Crystal; Symmetry; System; lab value; Functional; Result
LaSc₁₈Hf₅N₂₄; I4/mmm; -; -; PBEsol; volume per atom 11.4 Å³ per atom
LuAcS₃; Pnma; -; -; r²SCAN+rVV10; ΔE_f -2.50 eV atom⁻¹
brownmillerite-type dicalcium ferrite; -; -; density = 3.98 g/cm³; r²SCAN+U; "mass density 4.03 g cm⁻³; decomposition energy ΔE_d (compound minus competing phases) -15 meV atom⁻¹"
Ca4MgNi; F-43m; -; -; r²SCAN; volume per atom 30.8 Å³ per atom
LiVO2; C2/m; interstitial H; -; r²SCAN+U; "single-atom hydrogen binding energy in the host -1.13 eV; ΔV_rel(H_i) 3.3 Å^3; H-induced change in net cell magnetic moment (one atom added) 1 μ_B"
Ni5Rh2Ga; P4/mmm; -; -; r²SCAN; ΔE_f -0.13 eV atom⁻¹
WBS₃; R3m; -; -; HSE06+D3; ΔE_f -0.74 eV atom⁻¹
indium nitride (InN); F4̄3m; -; -; r²SCAN; net spin moment 0.00 μB/atom
Mn4Rh3Te4; P-43m; -; -; r²SCAN; bulk elastic modulus 90 GPa
CdBe2S3; Cmc21; (100) surface; -; r²SCAN+rVV10; surface formation energy 0.68 J/m^2
Li3FeAl2O6; C2/m; -; -; r²SCAN+U; bulk elastic modulus 147 GPa
LiZr₇Zn₈; P4/mmm; -; -; r²SCAN; net spin moment 0.00 μB/atom
Cu₂Al; P6₁22; (112̄2) slab; -; r²SCAN; work function 4.68 eV
NbMnSi; Pnma; -; -; r²SCAN; "largest local moment 2.39 μ_B; magnetization 0.58 T; abs(P(E_F)) 27 %; ferromagnetic stabilization energy relative to the lowest competing magnetic order 41 meV per magnetic atom"
Sc₃O₄; Cmcm; (001) slab; -; r²SCAN; surface formation energy 1.38 J/m^2
CaEu₂Ag₂; R3̄; -; -; BEEF-vdW; "mass density 5.73 g cm⁻³; electronic density of states at the Fermi level N(E_F) 0.80 per eV per atom"